According to DFT (r2SCAN), a dilute S solute in TaV2C (Cmcm) has a heat of solution of S on C's site of -2.21 eV, a heat of solution of S on C's site at saturation of 0.35 eV and a change of volume by one atom of S on C's site of 7.2 Å³. At the DFT (r2SCAN) level, a dilute S impurity in zirconium aluminum carbide (Zr2Al3C4) (P63/mmc) shows a heat of solution of S on C's site of -0.94 eV, a heat of solution of S on C's site at saturation of 1.34 eV and a change of volume by one atom of S on C's site of 11.0 Å³. At the DFT (r2SCAN) level, a dilute S impurity in ordered Ta0.5Nb2.5C2 (C2/m) shows a heat of solution of S on C's site of -0.11 eV, a heat of solution of S on C's site at saturation of 1.95 eV and a change of volume by one atom of S on C's site of 9.8 Å³. According to DFT (r2SCAN), a dilute S solute in Nb2C (P-3m1) has a heat of solution of S on C's site of -1.03 eV, a heat of solution of S on C's site at saturation of 1.37 eV and a change of volume by one atom of S on C's site of 7.9 Å³. At the DFT (r2SCAN) level, a dilute S impurity in vanadium gallium carbide (V5Ga2C3) (R-3m) shows a heat of solution of S on C's site of 1.16 eV, a heat of solution of S on C's site at saturation of 2.91 eV and a change of volume by one atom of S on C's site of 9.2 Å³.